Calculated properties

r²SCAN+rVV10 run on C6H8N2O3 (No. 2) finished: 2p orbital population per N atom (occupied states) = 3.8, band center ε_2p − E_VBM of occupied N states = -4.99 eV
r2SCAN run on Al2Mg6Zn (No. 189) finished: unscreened plasma energy of the conduction electrons = 6.61 eV, lowest of the three principal unscreened plasma energies = 5.97 eV, lowest bulk plasmon energy = 12.17 eV, Q_LSP (−ε′/ε″) at 633 nm = 1.3, opaque-surface solar absorptance α_sol = 18 %, visible light transmission (VLT) through a 10 nm film = 14 %
r2SCAN run on Ir2LaV2 (No. 139) finished: reflectance dip wavelength = 440 nm, reflectance at the dip minimum = 42 %
r2SCAN run on Ni2ScSi2 (No. 139) finished: bulk elastic modulus = 155 GPa
r2SCAN run on Au4Ba7Pd (No. 8) finished: ⟨V_Bader⟩(Ba) = 34.7 Å^3, ⟨V_Bader⟩(Pd) = 43.0 Å^3, ⟨V_Bader⟩(Au) = 48.0 Å^3
r2SCAN run on CoFeP (No. 189) finished: 3d orbital population per Fe atom (occupied states) = 6.8, iron 3d band centre (filled states only, Fermi level at zero) = -2.71 eV, 3d orbital population per Co atom (occupied states) = 8.0, cobalt 3d band centre (filled states only, Fermi level at zero) = -2.42 eV, 3p orbital population per P atom (occupied states) = 3.8, phosphorus 3p band centre (filled states only, Fermi level at zero) = -5.91 eV
HSE06 run on CsCuZrTe2S (Cmcm) finished: calculated Eg (direct) = 0.44 eV, calculated electronic band gap Eg with SOC included = 0.32 eV, calculated Eg^dir (with SOC) = 0.32 eV
r2SCAN run on Ag3AlZn12 (No. 123) finished: ε″ (interband, 0.5 eV) = 106, ε″ (interband, 0.75 eV) = 95, ε″ (interband, 1 eV) = 65, ε″ (interband, 1.25 eV) = 37, ε″ (interband, 1.5 eV) = 22, ε″ (interband, 2 eV) = 12
r²SCAN+rVV10 run on Cl4Nb (No. 12) finished: ⟨V_Bader⟩(Nb) = 11.9 Å^3, ⟨V_Bader⟩(Cl) = 27.4 Å^3
r2SCAN run on HfNi4P2 (No. 136) finished: ε″ (interband, 3 eV) = 11, ε″ (interband, 5 eV) = 8.3
r2SCAN run on Ag2HfS3 (No. 64) finished: electron DOS effective mass = 1.8 m₀, effective density of states for electrons at room temperature = 6.2e+19 per cm³, energy offset of the second conduction band from the first = 0.00 eV, mh = 0.60 m₀, mdh* = 0.86 m₀, hole effective density of states (Nv) at room temperature = 2e+19 per cm³
r²SCAN+rVV10 run on CuNb2Te4 (No. 156) finished: minimum Cu–Te interatomic distance = 2.47 angstrom, minimum Nb–Te interatomic distance = 2.80 angstrom
r²SCAN+U run on CrO6TiY (No. 9) finished: avg. spin mag. moment per Cr (own + induced) = 1 μ_B
r2SCAN run on Cu3Mn (No. 139) finished: N(EF) = 0.31 per eV per atom
r2SCAN run on F6Na4Pb (No. 63) finished: ΔEf = -2.81 eV per atom
r2SCAN run on H6OsTh (No. 166) finished: electron DOS effective mass = 3.9 m₀, effective density of states for electrons at room temperature = 1.9e+20 per cm³, energy offset of the second conduction band from the first = 0.92 eV, mh = 2.6 m₀, mdh* = 12 m₀, hole effective density of states (Nv) at room temperature = 1e+21 per cm³